First-principles data

DFT (r2SCAN) run on low-density amorphous InGaZnO4 (5.53 g/cm³), Ga atom (with a share of the trapped electrons; neighbours O at 1.87, 1.91, 2.09 and 2.10 Å; nearest metal Zn at 2.50 Å; 1.81 Å from the defect) at an O vacancy (charge 0; the missing O was bonded to 1 Ga and 3 Zn; nearest metals Zn at 1.7 Å, Ga at 1.8 Å, Zn at 2.2 Å, Zn at 3.3 Å and Zn at 3.5 Å) (remark: a learned potential made the glass) finished: gain of s electrons in the atom's sphere (relative to the same atom without the defect) = 0.06